compound  space group  case  method  remark  result
Sn₃Si₂Ge  No. 44  -1% biaxial strain parallel to (001)  PET-OMat-S+D3(BJ) (machine-learned potential)  without LO-TO splitting  highest optical phonon frequency at Γ 386 cm⁻¹
Zn₂CdMg₂Se₅  No. 119  -  HISS  -  c13 48.60 GPa; c33 77.57 GPa; c44 29.36 GPa; Poisson's ratio (Voigt–Reuss–Hill average) 0.331; longitudinal wave speed cL in a polycrystal 4.383 km s⁻¹; polycrystalline shear wave velocity 2.204 km s⁻¹
RuCr₄  No. 87  -1% biaxial strain parallel to (001)  revTPSS  -  density of states N(E) averaged over approximately EF ± 0.2 eV 1.132 states/eV per atom
β1-AlCu₃  No. 225  under uniaxial strain of +2% in the [001] direction  PET-OMAD-S (machine-learned potential)  without LO-TO splitting  highest optical phonon frequency at Γ 291 cm⁻¹
β-FeB  Pnma  -  r²SCAN  -  lowest optical phonon frequency at Γ (imaginary shown as negative) 204.5 cm⁻¹
Al2BP2As  I-4m2  +2% uniaxial strain along [100]  PET-OMat-S (machine-learned potential)  -  strain-induced change in total energy 3.178 meV atom⁻¹; uniaxial tensile stress (negative in compression) 2.729 GPa
MgZnHfO4  Imma  -  DD-r2SCANH+SOC  -  computed band gap Eg 6.38 eV
VNi2Zn  P4/mmm  -  GGA-PBEsol  -  lowest optical phonon frequency at Γ (imaginary shown as negative) 154.2 cm⁻¹